Calculated properties

r2SCAN ΔSCF on r2SCAN+rVV10 geometries predicts that a surface Ti atom (bonded to 5 O, and to C of the adsorbate; 0.8 Å below the adsorbate-free surface's top heavy atom) beside intact adsorbed CO on clean (101) face of TiO2 in the anatase structure (adsorbate coverage of 0.86 per nm²) (remark: less sure for a transition metal in a compound) has a Ti 2p3/2 core-level shift with respect to the substrate line of -0.02 eV, an initial-state contribution to the Ti 2p3/2 core-level shift relative to the substrate peak of -0.25 eV and a core-hole screening contribution to the Ti 2p3/2 BE shift relative to the substrate signal of 0.23 eV.

HSE06 ΔSCF on r2SCAN+rVV10 geometries gives a Ti atom (bonded to 4 I, and to 3 O of the surface) of intact adsorbed TiI4 on bare α-Al2O3(0001) (coverage 0.73 per nm²) (remark: not checked against measurements; partly dissociated, with a bond stretched by over 18%; at best metastable, as a reacted form is lower; less sure, as electrons probably drifted into a level that the hole pulls down; less sure for a transition metal in a compound) a core-level Ti 2p3/2 binding-energy shift (relative to Ti bonded to 4 I in gaseous titanium tetraiodide) of -0.47 eV.

r2SCAN ΔSCF on r2SCAN+rVV10 geometries predicts that a surface Ti atom (bonded to 5 N, and to Cl of the adsorbate; level with the adsorbate-free surface's top heavy atom; one of 4 alike) beside intact adsorbed GeCl4 on clean TiN(100) (adsorbate coverage of 0.86 per nm²) (remark: its lab check passed, but had no case like this; partly dissociated, with a bond stretched by over 18%) has a Ti 2p3/2 core-level shift with respect to the substrate line of 0.28 eV, an initial-state contribution to the Ti 2p3/2 core-level shift relative to the substrate peak of 0.38 eV and a core-hole screening contribution to the Ti 2p3/2 BE shift relative to the substrate signal of -0.10 eV.

r2SCAN ΔSCF on r2SCAN+rVV10 geometries predicts that a surface Ti atom (bonded to 7 Si, and to N of the adsorbate; 0.1 Å above the adsorbate-free surface's top heavy atom) beside reacted Ti(NEtMe)4 (split into C9H24N3Ti (on Si and Ti) and C3H8N (on Ti)) on bare TiSi2 (001) substrate (C54 phase) (adsorbate coverage of 0.64 per nm²) (remark: its lab check passed, but had no case like this; the thin slab distorts; the surface is metastable, as it has a lower form; other products may be lower) has a Ti 2p3/2 core-level shift with respect to the substrate line of 0.59 eV, an initial-state contribution to the Ti 2p3/2 core-level shift relative to the substrate peak of 0.88 eV and a core-hole screening contribution to the Ti 2p3/2 BE shift relative to the substrate signal of -0.29 eV.

r2SCAN ΔSCF on r2SCAN+rVV10 geometries gives a Ti atom (in C4H12O4Ti; bonded to 4 O, and to Cl of the surface) of reacted Ti(OMe)4 (turned into C4H12ClO4Ti (with Cl from the slab, on Si)) on Si(100)-(2×1), with one Cl on each dimer atom (coverage 0.85 per nm²) (remark: not checked against measurements; other products may be lower; less sure, as electrons probably drifted into a level that the hole pulls down; less sure for a transition metal in a compound) a core-level Ti 2p3/2 binding-energy shift (relative to Ti bonded to 4 O in gaseous Ti(OMe)4) of 0.10 eV and a final-state (screening) part of the Ti 2p3/2 shift (relative to Ti bonded to 4 O in gaseous Ti(OMe)4) of -1.62 eV.

r2SCAN ΔSCF on r2SCAN+rVV10 geometries predicts that a Ti atom (bonded to 4 N, and to Cu of the surface) of intact adsorbed Ti(NMe2)4 on bare Cu(111) (coverage 0.67 per nm²) (remark: not checked against measurements; less sure for a transition metal in a compound) has a core-level Ti 2p3/2 binding-energy shift (relative to Ti bonded to 4 N in gaseous Ti(NMe2)4, after adding the adsorbate-free surface's work function) of -0.20 eV, an initial-state part of the Ti 2p3/2 shift (relative to Ti bonded to 4 N in gaseous Ti(NMe2)4, after adding the adsorbate-free surface's work function) of 2.32 eV and a final-state (screening) part of the Ti 2p3/2 shift (relative to Ti bonded to 4 N in gaseous Ti(NMe2)4, after adding the adsorbate-free surface's work function) of -2.52 eV.

RPBE ΔSCF on r2SCAN+rVV10 geometries gives a Ti atom (in C6H18N3Ti; bonded to 3 N, and to 2 Co of the surface) of the adsorbed product of the step Ti(NMe2)4 → Ti(NMe2)3* + NMe2* on pristine cobalt (0001) substrate (adsorbate coverage of 1.19 per nm²) (remark: not checked against measurements; the product may have lower forms; less sure for a transition metal in a compound) a core-level Ti 2p3/2 binding-energy shift (relative to Ti bonded to 4 N in gaseous Ti(NMe2)4, after adding the adsorbate-free surface's work function) of -0.88 eV.

HSE06 ΔSCF on r2SCAN+rVV10 geometries predicts that a Ti atom (in C9H21O3Ti; bonded to 3 O, and to 2 O of the surface) of the adsorbed product of the step Ti(OiPr)4 → Ti(OiPr)3* + OiPr* on bare monoclinic HfO2(-111) (coverage 0.76 per nm²) (remark: not checked against measurements; the product may have lower forms; less sure, as electrons probably drifted into a level that the hole pulls down; less sure for a transition metal in a compound) has a core-level Ti 2p3/2 binding-energy shift (relative to Ti bonded to 4 O in gaseous Ti(OiPr)4) of 0.60 eV.

RPBE ΔSCF on r2SCAN+rVV10 geometries gives a Ti atom (in Br4Ti; bonded to 4 Br, and to 4 Mo of the surface) of reacted TiBr4 (split into Br2Ti (on Mo) and 2 × Br (on Mo)) on pristine molybdenum (110) substrate (adsorbate coverage of 0.89 per nm²) (remark: not checked against measurements; other products may be lower; less sure for a transition metal in a compound) a shift in Ti 2p3/2 core ionisation energy (binding energy plus adsorbate-free surface work function) relative to titanium attached to 4 Br in TiBr4 gas of -5.12 eV.